Within DFT (r2SCAN), Al substituting for Si (next to 4 Ni and 6 V) in VNiSi in P3m1 (1 in 12) is found to have a DOS near EF (about ±0.4 eV) of 0.557 states/eV per atom, a spin polarization near EF of 0.63 %, a total spin moment per cell of 7.685 μB and a maximum local spin moment of 1.068 μB.
Within hybrid DFT (HSE06), CaLaPd2As2 in P-3m1 is found to have a DOS near EF (about ±0.4 eV) of 0.246 states/eV per atom.
CaNb6Sn6 in P6/mmm was studied in DFT (r2SCAN), where its DOS near EF (about ±0.4 eV) equals 0.479 states/eV per atom.
Within DFT (r2SCAN), USbAs in P4/nmm (remark: doubtful: the cells may be in different spin or electronic states, so their differences needn't come from the stated change) is found to have a DOS near EF (about ±0.4 eV) of 1.400 states/eV per atom, a spin polarization near EF of 73.49 % and a maximum local spin moment of 1.802 μB.
Pt7Ni5 in P2/m was studied in hybrid DFT (HSE06), where its DOS near EF (about ±0.4 eV) equals 0.425 states/eV per atom, its spin polarization near EF equals -18.98 % and its maximum local spin moment equals 1.326 μB.
PtNiCu2Al6 in Cm was studied in DFT (r2SCAN), where its DOS near EF (about ±0.4 eV) equals 0.208 states/eV per atom.
Within OFR2, a neutral Ga vacancy in CaGaSn in P63/mmc (36-atom cell) is found to have a DOS near EF (about ±0.4 eV) of 0.214 states/eV per atom.
Ti substituting for Ta in TaNbCAs in P63mc (1 in 8) was studied in DFT (PBEsol), where its DOS near EF (about ±0.4 eV) equals 0.331 states/eV per atom.
A Hf atom occupying a Ta lattice site in TaNbV2N4 in P-6m2 (1 out of 4) was studied in r2SCAN+SOC, where its DOS near EF (about ±0.4 eV) equals 0.320 states/eV per atom.
Within BEEF-vdW, a neutral P-on-As antisite in Ta5As2P3 in P-6m2 (30 atoms/cell) is found to have a DOS near EF (about ±0.4 eV) of 0.187 states/eV per atom.
Within r2SCAN+SOC, a Fe atom occupying a Ru lattice site in Ru2Ni3PtAl6 in P4/mmm (1 out of 8) is found to have a DOS near EF (about ±0.4 eV) of 0.381 states/eV per atom.
Within hybrid DFT (HSE06), the neutral H interstitial in vanadium(III) fluoride (VF3) in Pm-3m (32 atoms/cell) is found to have a DOS near EF (about ±0.4 eV) of 0.000 states/eV per atom, a total spin moment per cell of 15 μB and a maximum local spin moment of 1.654 μB.
Within TASK, CuPAsN in C2 is found to have a DOS near EF (about ±0.4 eV) of 0.034 states/eV per atom.
Within DFT (PBEsol), Au substituting for Pt (next to 8 Fe, 1 Ni and 3 Pt) in Fe3Co2Pt4Ni in Pmm2 (1 in 16) is found to have a DOS near EF (about ±0.4 eV) of 0.953 states/eV per atom, a spin polarization near EF of -48.78 %, a total spin moment per cell of 56.3 μB and a maximum local spin moment of 2.892 μB.
Within DFT (PBEsol), an Ir atom occupying a Rh lattice site in MgZnRhO4 in Imma (1 out of 4) is found to have a DOS near EF (about ±0.4 eV) of 0.536 states/eV per atom, a spin polarization near EF of -10.67 %, a total spin moment per cell of 1.691 μB and a maximum local spin moment of 0.555 μB.
A Cu atom occupying an Ag lattice site in Fr2AgF6 in Fm-3m (1 out of 4) was studied in DFT (r2SCAN), where its DOS near EF (about ±0.4 eV) equals 0.228 states/eV per atom, its spin polarization near EF equals 96.07 %, its total spin moment per cell equals 4 μB and its maximum local spin moment equals 0.941 μB.
The neutral O interstitial in CaMg8Al4 in C2/m (26 atoms/cell) was studied in DFT (PBEsol), where its DOS near EF (about ±0.4 eV) equals 0.370 states/eV per atom.
Within hybrid DFT (HSE06), a neutral Ba vacancy in BaNi3Zn2 in P6/mmm (36 atoms/cell) is found to have a DOS near EF (about ±0.4 eV) of 0.291 states/eV per atom.
Sr2CoO2Br2 in I4/mmm was studied in HSE06+D3(BJ), where its DOS near EF (about ±0.4 eV) equals 0.000 states/eV per atom and its maximum local spin moment equals 2.635 μB.
Within LDA (VWN), CsCl-type RuSi in Pm-3m is found to have a DOS near EF (about ±0.4 eV) of 0.152 states/eV per atom.
Within hybrid DFT (HSE06), a neutral Fe-on-Ni antisite (14-fold site) in YFe4Ni8 in C2/m (26 atoms/cell) is found to have a DOS near EF (about ±0.4 eV) of 0.236 states/eV per atom, a spin polarization near EF of 1.37 %, a total spin moment per cell of 40.03 μB and a maximum local spin moment of 3.363 μB.
Sc3HfPt12 in P4/mmm was studied in rMS-RPBEl, where its DOS near EF (about ±0.4 eV) equals 0.519 states/eV per atom.
Within DFT (PBEsol), MgMnCu2S4 in I-42m is found to have a DOS near EF (about ±0.4 eV) of 0.364 states/eV per atom, a spin polarization near EF of 85.93 % and a maximum local spin moment of 2.926 μB.
Within DFT (PBEsol), an Al atom occupying a Fe lattice site (next to 8 Fe) in Fe6Co2PtNi in P4mm (x_Al = 8.33%) is found to have a DOS near EF (about ±0.4 eV) of 0.848 states/eV per atom, a spin polarization near EF of -50.89 %, a total spin moment per cell of 37.05 μB and a maximum local spin moment of 2.840 μB.